DFT results

r2SCAN+rVV10 gives rhombohedral RbYTe2 (R-3m, no. 166) a net magnetic moment of 0.0 μB per atom.
DFT-r2SCAN predicts that cubic PdSi2 (Fm-3m, no. 225) has a net magnetic moment of 0.0 μB per atom.
DFT-r2SCAN predicts that orthorhombic Fe2GaAlB2 (Pmm2, no. 25) (remark: the magnetic order is undecided) has a net magnetic moment of 0.4 μB per atom.
DFT-HSE06 predicts that monoclinic Mg7H12F2 (P21/c, no. 14) has a theoretical least direct gap of 5.85 eV.
DFT-r2SCAN gives a (01-18) slab of rhombohedral CaHf2ZrN4 (R-3m, no. 166) a surface energy of 1.4 J/m².
DFT-r2SCAN gives a (111) slab of half-Heusler MgNiSb (no spin) a surface energy of 1.1 J/m².
HSE06+D3 predicts that orthorhombic Cs2KTlW2S8 (Pmc21, no. 26) has a theoretical band gap of 2.8 eV.
DFT-r2SCAN gives a (110) slab of tetragonal ScTi2N3 (P4/nmm, no. 129) a surface energy of 1.3 J/m².
DFT-r2SCAN predicts that a (213) slab of tetragonal CuAu (I41/amd, no. 141) has a work function of 4.8 eV.
r2SCAN+rVV10 predicts that triclinic Ca9Zn(AsO4)6(O2) (P1, no. 1) has a hole self-trapping energy of 1.56 eV and a depth of the self-trapped hole's level of 3.01 eV.
DFT-r2SCAN predicts that hexagonal Ti6TlB11 (P-6m2, no. 187) has a net magnetic moment of 0.0 μB per atom.
r2SCAN+rVV10 gives the (102) surface of SrSnF6 (P42/m) (against: CdTe) a semilocal ionisation energy of 9.91 eV and a semilocal electron affinity of 3.98 eV.